Calculated properties

glassy InGaZnO<sub>4</sub>, In atom (with a share of the trapped electrons; neighbours O at 2.05, 2.22, 2.31, 2.32 and 2.47 Å; nearest metal In at 2.84 Å; 2.14 Å from the defect) at an O vacancy (charge 0; the missing O was bonded to 3 In and 1 Zn; nearest metals In at 1.3 Å, In at 2.1 Å, Zn at 2.2 Å, In at 2.9 Å and Ga at 3.0 Å); r2SCAN ΔSCF (remark: not checked against measurements; a learned potential made the glass); In 3d binding energy relative to the average for indium in the defect-free film -0.24 eV
gaseous pivalic acid (tBuCOOH), O atom (bonded to H and C), isolated-molecule calculation; r2SCAN ΔSCF on r2SCAN+rVV10 geometries; binding energy E<sub>b</sub> of the oxygen 1s level with respect to the vacuum level on a scale anchored to one measured peak 539.82 eV; O 1s binding energy shift relative to O bonded to 2 H in gas-phase H<sub>2</sub>O -0.08 eV; O 1s initial-state shift vs. O bound to 2 H in H<sub>2</sub>O(g) 1.21 eV; final-state contribution to the O 1s core-level shift relative to O bonded to 2 H in gas-phase H<sub>2</sub>O -1.29 eV
interstitial H in amorphous In-Ga-Zn-O with an In:Ga:Zn atomic ratio of 1:2:1, 171-atom model no. 5; HSE06 + transition-state theory with r2SCAN prefactors (remark: a learned potential made the glass; the activation energy is too high, to judge by measurements; the highest saddle's energy is only estimated); log10 of the defect diffusion coefficient in cm²/s for charge state +1 at 100 °C -16.6; log10 of the defect diffusion coefficient in cm²/s for charge state +1 at 200 °C -13.4; log10 of the defect diffusion coefficient in cm²/s for charge state +1 at 300 °C -11.4; log10 of the defect diffusion coefficient in cm²/s for charge state +1 at 400 °C -10.0
substrate-free HfO<sub>2</sub> film 3 cation layers thick, cut parallel to the (-111) plane of the monoclinic P21/c crystal, unpassivated; r2SCAN+rVV10 (remark: not checked against measurements); mean d(M–O_2c) at the surface 1.97 Å; mean net Bader charge of surface O coordinated to 2 metal atoms -1.21 e; mean d(M–O_3c) at the surface 2.13 Å; mean net Bader charge of surface O coordinated to 3 metal atoms -1.33 e; mean d(M–O_4c) at the surface 2.18 Å; mean net Bader charge of surface O coordinated to 4 metal atoms -1.35 e
Zr-doped Pca21 HfO<sub>2</sub>, 25% of cation sites, with (100)-layered dopants occupying adjacent cation planes in sequence, mechanically free, Hf<sub>24</sub>Zr<sub>8</sub>O<sub>64</sub> cell, monodomain, long axis as 1, polarization as 3, sign of P taken from the fluorite reference; PBEsol (remark: not checked against measurements); piezoelectric coefficient d<sub>33</sub> -2.2 pm/V; piezoelectric coefficient d<sub>31</sub> -2.5 pm/V; piezoelectric coefficient d<sub>32</sub> -2.1 pm/V; piezoelectric coefficient d<sub>15</sub> -2.6 pm/V; piezoelectric coefficient d<sub>24</sub> 7.9 pm/V; d<sub>33</sub>,f of a substrate-clamped film along the c axis -3.63 pm/V
otherwise bare GaN(10-10), reaction CH3* → CH2* + H* (decomposition of an adsorbed fragment; the group's H moves to a surface N atom that is three or more bonds from its site, and its C atom bonds to a surface Ga atom that is two bonds from its site) at two bonded surface atoms (Ga-CH3 and N-H), surface cell area 1.32 nm²; RPBE//r2SCAN+rVV10 (remark: r2SCAN+rVV10 missed its lab check on barriers); E<sub>a</sub> 2.35 eV; activation energy of the reverse reaction 2.17 eV
N-vacancy defect near the interface between Al<sub>2</sub>O<sub>3</sub> and Al<sub>0.25</sub>Ga<sub>0.75</sub>N(0001), Al<sub>2</sub>O<sub>3</sub> on Ga-face Al<sub>0.25</sub>Ga<sub>0.75</sub>N(0001), interface 1, 1.5 Å deep in the Al<sub>0.25</sub>Ga<sub>0.75</sub>N, 1 Al + 3 Ga neighbours; TASK (remark: one site in one model; one charge is only metastable; the defect moves or rebonds away from this site; the same calculation in HSE06 missed its lab check); E<sub>t</sub> − E<sub>v</sub> (+1/0), Al<sub>0.25</sub>Ga<sub>0.75</sub>N 3.84 eV
H on O's site in a stack of amorphous SiO2 between TaN(001) electrodes with 4.0 more O per nm², 2.6 Å from the electrode's outer plane at interface 1, at a site bonded to 1 Si + 1 Ta, 8.0×10¹³ per cm²; HSE06 (remark: one site in one model); number of electrons transferred from the defect to the electrode (Bader) 0.57; net atomic charge of H from Bader analysis -0.70 e
SiH(CH<sub>3</sub>)<sub>3</sub> + N<sub>2</sub>H<sub>4</sub> → Si(CH<sub>3</sub>)<sub>3</sub>(NHNH<sub>2</sub>) + H<sub>2</sub> (gas-phase protonolysis); CCSD(T)//ωB97X-D3(BJ) (remark: the same calculation in ωB97M-V missed its lab check on activation energies); enthalpy of the singlet transition state relative to the separated reactants at 298 K 169.4 kJ mol⁻¹
an isolated pair of neutral Si and Sn atoms, lowest electronic state found, relative to the separate atoms; scalar-relativistic LDA (remark: not checked against measurements); energy relative to the separated atoms at R = 0.25 Å 7516.9 eV; energy relative to the separated atoms at R = 0.3 Å 5002.9 eV; energy relative to the separated atoms at R = 0.35 Å 3475.8 eV; energy relative to the separated atoms at R = 0.4 Å 2446.0 eV; energy relative to the separated atoms at R = 0.5 Å 1300.1 eV; energy relative to the separated atoms at R = 0.6 Å 760.0 eV
diamond (C), diffusion of interstitial Be, path: the lowest for long-range travel, charge +2; HSE06 (remark: the same calculation in r2SCAN missed its lab check); lowest eigenvalue of the saddle-point elastic dipole tensor relative to the orientation-averaged ground state (positive for lattice expansion) -4.5 eV; intermediate principal component of the activation elastic dipole, saddle point minus orientation-averaged ground state (positive if it expands the crystal) 7.8 eV; maximum eigenvalue of the elastic dipole difference P<sub>saddle</sub> − ⟨P<sub>gs</sub>⟩, with ⟨ ⟩ the average over orientations (positive = expansive) 7.8 eV
gaseous MoMe6, name: hexamethylmolybdenum; binary-encounter-Bethe (BEB) theory on Hartree-Fock orbitals with an ωB97M-V threshold (remark: not checked against measurements; Hartree-Fock's electronic state may differ from DFT's); electron-impact total ionization cross section (TICS) at 70 eV 23.5 Å²; electron-impact total ionization cross section (TICS) at 100 eV 22.8 Å²; electron-impact total ionization cross section (TICS) at 200 eV 17.9 Å²; electron-impact total ionization cross section (TICS) at 500 eV 10.4 Å²; electron-impact total ionization cross section (TICS) at 1000 eV 6.30 Å²
Al(CH<sub>3</sub>CH(CH<sub>2</sub>)CH<sub>3</sub>)3Br(ads) on Al<sub>3</sub>Ta(110) (Al termination); RPBE//rev-vdW-DF2 (remark: the same calculation in rev-vdW-DF2 missed its lab check); formation energy taking Al(s), HBr(g), CH<sub>4</sub>(g) and H<sub>2</sub>(g) as the reference states 8.42 eV
bare Ru(0001), dichlorodimethylsilane adsorbed, 1.01 nm² cell, gas at 10 Pa; transition-state theory on rev-vdW-DF2//r2SCAN+rVV10 (remark: this method missed its lab check on desorption); log₁₀ of the equilibrium fractional surface coverage of the undissociated molecule at 250 °C, reactions excluded -6.4
O vacancy near the interface of Hf<sub>0.5</sub>Zr<sub>0.5</sub>O<sub>2</sub> on SiO<sub>2</sub> on Si(001), 4.7 Å into the amorphous Hf0.5Zr0.5O2 from interface 3, the second interface of SiO2 with Hf0.5Zr0.5O2, at a site bonded to 2 Hf + 1 Zr; HSE06 (remark: one site in one model; the glass itself may hold the carrier; includes a wider rearrangement of the stack; not converged with the cell's size; a lower structure may be missing; this method missed its lab check); E(+2/0) − E<sub>V</sub>, with E<sub>V</sub> of Si 1.01 eV; E<sub>C</sub> − E<sub>t</sub> (+2/0, Si) 0.11 eV; (+2/0) charge transition level above the a-Hf<sub>0.5</sub>Zr<sub>0.5</sub>O<sub>2</sub> VBM 4.23 eV; energy from the +2/0 transition level up to the amorphous Hf<sub>0.5</sub>Zr<sub>0.5</sub>O<sub>2</sub> CBM 1.08 eV; (+2/0) charge transition level above the a-SiO<sub>2</sub> VBM 4.87 eV; energy from the +2/0 transition level up to the amorphous SiO<sub>2</sub> CBM 2.60 eV
the aqueous cleavage of the B-O bond of B(OH)2-OSi(OH)3 (a cluster model of borosilicate glass) by H2F3⁻, 3 further explicit waters, etchant at 1 mol/L, associative path; r2SCAN-D4/SMD//B3LYP-D4 (remark: this method missed its lab check; in ωB97M-V/SMD it lies below a neighboring minimum, so is no barrier from that side); Gibbs energy ΔG of transition state 2 (transfer of hydrogen) relative to the infinitely separated reactants at 25 °C 5.2 kJ mol⁻¹
amorphous SiO2 with 4.1 OH per nm², reaction C5H13O2Si* + H2 → C5H14O2Si + H* at a full inhibitor layer of trimethoxy(propyl)silane (bound by Si(nPr)(OMe)3 + H* → SiC5H13O2* + CH4O; 2.8 per nm²), 1.45 nm² cell, gas at 10 Pa; transition-state theory on HSE06-D3(BJ)//r2SCAN+rVV10 (remark: r2SCAN+rVV10 missed its lab check on layers' densities and losses; one patch of a glass that a learned potential made; the slab has a lower form); log10 of the backward rate constant (s⁻¹) at 250 °C 3.1; log10 of the fraction of impinging molecules that react at 250 °C -28.3
gaseous CH3C(O)CHCCF3; ωB97M-V//ωB97X-D3(BJ) (remark: not checked against measurements); AIE (cation is a loosely bound fragment complex) 7.49 eV
interstitial H near the interface of pseudomorphic Si0.75Ge0.25 on Si(001), 1.3 Å into the Si0.75Ge0.25 from interface 1, bonded to 2 Si at charge +1, bonded to 1 Si at charge -1, Fermi level at the VBM of Si0.75Ge0.25, against H2 molecules; r²SCAN (remark: one site in one model; not checked against measurements); ΔE<sub>f</sub>, charge state 0 1.70 eV; ΔE<sub>f</sub>, charge state -1 1.91 eV
pristine monoclinic ZrO<sub>2</sub>(-111), reacted H2O2 (split into HO2 (on Zr) and H (on O)), 0.75 nm⁻² coverage; r2SCAN on r2SCAN+rVV10 geometries (remark: other products may be lower); adsorption-induced vacuum level shift ΔE<sub>vac</sub> (relative to the surface without adsorbate) -0.20 eV
bixbyite Sc<sub>2</sub>O<sub>3</sub>, W-on-Sc substitution (W<sub>Sc</sub>), substitutional 8a site bonded to 6 O, mean bond length at the site 2.12 Å, chemical-potential limit that minimises the formation energy, μ_W − μ_W(elemental) = 0 eV, μ_Sc − μ_Sc(elemental) = -4.76 eV; r2SCAN with HSE06 band edges (remark: not checked against measurements); energy of formation for net charge +3 with the electron chemical potential at the VBM -8.27 eV; energy of formation for net charge +2 with the electron chemical potential at the VBM -5.67 eV; energy of formation for net charge +1 with the electron chemical potential at the VBM -2.24 eV; energy of formation for net charge 0 with the electron chemical potential at the VBM 1.66 eV; energy of formation for net charge -1 with the electron chemical potential at the VBM 6.85 eV; formation energy for E<sub>F</sub> in the middle of the band gap 0.02 eV
CH<sub>2</sub>CC on Si-terminated NbSi<sub>2</sub>(10-12); optB88-vdW//rev-vdW-DF2 (remark: the same calculation in rev-vdW-DF2 missed its lab check); formation energy ΔE<sub>f</sub> with respect to gaseous CH<sub>4</sub> and H<sub>2</sub> 3.29 eV
Hf-doped wurtzite AlN with Hf on 18.8% of cation sites and charge-compensating vacancies on 6.25% of cation sites, no applied stress, one SQS realization with cell contents Al<sub>36</sub>Hf<sub>9</sub>N<sub>48</sub>; LDA (remark: the same calculation in r2SCAN+rVV10 missed its lab check); thickness-extensional coupling factor squared, k_t² 22.6 %
amorphous multicomponent oxide with In, Ga and Zn cations in a mole ratio of 2:1:1, O atom (bonded to 2 In and 1 Ga; 3.37 Å from the defect) at an O vacancy holding one H (charge +1; as H on metal; the missing O was bonded to 2 Ga and 1 Zn; nearest metals Ga at 1.8 Å, Zn at 1.9 Å, Ga at 2.6 Å, Ga at 2.7 Å and Ga at 3.7 Å); LAK on r2SCAN geometries (remark: such values missed their lab check; a learned potential made the glass; the sign means little, as η is near 1); ¹⁷O NMR quadrupolar coupling parameter C_Q -4.10 MHz